LiCa2Ge3 (Pnnm), geometry optimized at the r²SCAN level, axis convention c < a < b
functional: HSE06 + Boltzmann transport with a constant mean free path
remark: not checked against measurements
three-axis-averaged transverse orbital Δρ/ρ(0) at Bℓ = 100 T nm (ℓ the mean free path): 1.1 %
three-axis-averaged transverse orbital Δρ/ρ(0) at Bℓ = 1000 T nm (ℓ the mean free path): 57 %
ordinary (orbital) longitudinal magnetoresistance averaged over three axes at a field–mean-free-path product of 100 T nm: 0.53 %
ordinary (orbital) longitudinal magnetoresistance averaged over three axes at a field–mean-free-path product of 1000 T nm: 17 %

amorphous indium gallium oxide (1:5 In:Ga) with one O replaced by F, O site, d(Ga–O) = 1.87, 1.89 Å and d(In–O) = 2.13 Å in the defect-free cell
functional: HSE06
remark: a learned potential made the glass; not checked against measurements; one site in one model
ΔE_rxn of O vacancy filling (½F2 reference, charge 0 → +1, E_F = E_C, negative when favored): -4.35 eV